Calculated properties

Calculations on NaCl-type BaO (at 2 GPa) with PBE+SOC yield a hole eff. mass (directional harmonic avg.) of 0.981 mₑ.
Calculations on Sn3Si3N8 (Pm) (-1.2% biaxial strain in the (010) plane) with revTPSS (remark: doubtful) yield a hole eff. mass (directional harmonic avg.) of 2.359 mₑ.
Calculations on double perovskite Cs$_2$CuBiCl$_6$ (at 4 GPa) with optB88-vdW yield a hole eff. mass (directional harmonic avg.) of 0.402 mₑ.
With PBE, we obtain for Pb$_2$HfTiO$_6$ (#25) (remark: doubtful) a hole eff. mass (directional harmonic avg.) of 0.513 mₑ.
Calculations on In$_2$Al$_2$SbAs$_3$ (#6) with optB88-vdW (remark: doubtful) yield a hole eff. mass (directional harmonic avg.) of 0.114 mₑ.
Calculations on Na$_3$MnCPO$_7$ (#11) (-2% uniaxial strain along [001]) with PBEsol (remark: doubtful) yield a hole eff. mass (directional harmonic avg.) of 1.969 mₑ.
With GLLB-SC, we obtain for a 2D sheet of SnPtS$_4$ (+3% uniaxial strain along a shortest lattice vector) a hole eff. mass (directional harmonic avg.) of 0.575 mₑ.
With PBE, we obtain for a 2D sheet of MoSe$_2$ a hole eff. mass (directional harmonic avg.) of 0.636 mₑ and a mean in-plane stiffness (2D Young's modulus) of 103.7 N/m.